Computed values

Task: estimate the r²SCAN with half a core hole result for an O atom (neighbours Zn at 1.89 Å (which has 5 O), Zn at 1.94 Å (4 O), Zn at 1.99 Å (5 O), Zn at 2.10 Å (5 O)) in a-InGaZnO4 cooled at a rate of 3 × 10¹² K/s (defect-free, quenched sample 5, 1 eV broadening, energy scale calibrated to ZnO's measured peak) (remark: not checked against measurements; a learned potential made the glass).
Answer: oxygen K-edge photoabsorption cross section at peak 1 of 2 1.41 Mb and oxygen K-edge photoabsorption cross section at peak 2 of 2 0.81 Mb

Task: estimate the r²SCAN with a full core hole result for an O atom (neighbours Ga at 1.82 Å (which has 3 O), Ga at 1.84 Å (4 O); 2.78 Å from the defect) at an O vacancy (charge 0; the missing O was bonded to 1 In and 2 Ga; nearest metals Ga at 1.6 Å, Ga at 1.7 Å, In at 2.0 Å, Ga at 3.0 Å and Ga at 3.3 Å) in a-InGaZnO (In:Ga:Zn = 1:4:1) (1 eV broadening, energy scale calibrated to ZnO's measured peak) (remark: not checked against measurements; a learned potential made the glass).
Answer: oxygen K-edge photoabsorption cross section at peak 1 of 4 0.64 Mb, oxygen K-edge photoabsorption cross section at peak 2 of 4 1.06 Mb, O K-edge XANES intensity at the top of peak 3 of 4 (as a cross section) 0.51 Mb and σ_peak (O K-edge, peak 4 of 4) 0.39 Mb

Q: What does r²SCAN with half a core hole give for an O atom (neighbours Ga at 1.83 Å (which has 4 O), Zn at 1.92 Å (4 O), Zn at 1.98 Å (5 O), Zn at 2.47 Å (5 O)) in amorphous Ga-Zn mixed oxide with a molar Ga-to-Zn ratio of 1:2 (defect-free, quenched sample 4, 1 eV broadening, energy scale calibrated to ZnO's measured peak) (remark: not checked against measurements; a learned potential made the glass)?
A: The oxygen K-edge photoabsorption cross section at peak 1 of 3 is 1.06 Mb, the oxygen K-edge photoabsorption cross section at peak 2 of 3 is 1.22 Mb and the O K-edge XANES intensity at the top of peak 3 of 3 (as a cross section) is 0.51 Mb.

Task: estimate the r²SCAN with a full core hole result for an O atom (of a hydroxyl; neighbours Zn at 1.95 Å (which has 4 O), Zn at 1.97 Å (4 O), Zn at 2.03 Å (4 O); H at 1.028 Å; 1.03 Å from the defect) at interstitial H (charge +1; as a hydroxyl; nearest metals Zn at 2.3 Å, Zn at 2.4 Å, Zn at 2.6 Å, Zn at 2.6 Å and Zn at 2.6 Å) in amorphous In-Zn mixed oxide with a molar In-to-Zn ratio of 1:2 (1 eV broadening, energy scale calibrated to ZnO's measured peak) (remark: not checked against measurements; a learned potential made the glass).
Answer: oxygen K-edge photoabsorption cross section at peak 1 of 2 1.00 Mb and oxygen K-edge photoabsorption cross section at peak 2 of 2 1.41 Mb

Task: estimate the r²SCAN with a full core hole result for an O atom (neighbours Ga at 1.84 Å (which has 5 O), Ga at 1.86 Å (4 O), Ga at 1.96 Å (3 O); 2.85 Å from the defect) at an O vacancy (charge 0; the missing O was bonded to 3 Ga; nearest metals Ga at 1.5 Å, Ga at 1.9 Å, Ga at 2.2 Å, Ga at 3.1 Å and Zn at 3.4 Å) in amorphous Ga-Zn mixed oxide with a molar Ga-to-Zn ratio of 2:1 (1 eV broadening, energy scale calibrated to ZnO's measured peak) (remark: not checked against measurements; a learned potential made the glass; includes a lasting rearrangement of the glass).
Answer: oxygen K-edge photoabsorption cross section at peak 1 of 3 1.21 Mb, oxygen K-edge photoabsorption cross section at peak 2 of 3 0.94 Mb and O K-edge XANES intensity at the top of peak 3 of 3 (as a cross section) 0.37 Mb

Q: What does r²SCAN with a full core hole give for an O atom (neighbours Zn at 1.97 Å (which has 4 O), Zn at 2.00 Å (4 O), Zn at 2.03 Å (4 O), Zn at 2.15 Å (4 O); 2.53 Å from the defect) at an O vacancy (charge +2; the missing O was bonded to 4 Zn; nearest metals Zn at 2.2 Å, Zn at 2.4 Å, Zn at 2.5 Å, Zn at 2.8 Å and Zn at 3.5 Å) in amorphous In-Zn mixed oxide with a molar In-to-Zn ratio of 1:3 (1 eV broadening, energy scale calibrated to ZnO's measured peak) (remark: not checked against measurements; a learned potential made the glass)?
A: The oxygen K-edge photoabsorption cross section at peak 1 of 2 is 1.12 Mb and the oxygen K-edge photoabsorption cross section at peak 2 of 2 is 0.46 Mb.

Task: estimate the r²SCAN with a full core hole result for an O atom (neighbours Ga at 1.92 Å (which has 5 O), In at 2.13 Å (6 O), In at 2.19 Å (6 O), Zn at 2.36 Å (5 O)) in a-InGaZnO (In:Ga:Zn = 2:3:1) (defect-free, quenched sample 5, rearranged to a lower form, 1 eV broadening, energy scale calibrated to ZnO's measured peak) (remark: not checked against measurements; a learned potential made the glass).
Answer: oxygen K-edge photoabsorption cross section at peak 1 of 4 1.11 Mb, oxygen K-edge photoabsorption cross section at peak 2 of 4 0.62 Mb, O K-edge XANES intensity at the top of peak 3 of 4 (as a cross section) 0.59 Mb and σ_peak (O K-edge, peak 4 of 4) 0.42 Mb

Task: estimate the r²SCAN with half a core hole result for an O atom (neighbours Ga at 1.92 Å (which has 4 O), Ga at 1.93 Å (6 O), In at 2.23 Å (4 O), In at 2.62 Å (7 O); 2.34 Å from the defect) at an O vacancy (charge 0; the missing O was bonded to 2 In and 1 Ga; nearest metals In at 1.5 Å, In at 1.8 Å, Ga at 1.9 Å, Ga at 3.5 Å and In at 3.6 Å) in amorphous In-Ga oxide (In:Ga = 2:1) (1 eV broadening, energy scale calibrated to ZnO's measured peak) (remark: not checked against measurements; a learned potential made the glass).
Answer: oxygen K-edge photoabsorption cross section at peak 1 of 3 1.00 Mb, oxygen K-edge photoabsorption cross section at peak 2 of 3 1.10 Mb and O K-edge XANES intensity at the top of peak 3 of 3 (as a cross section) 0.58 Mb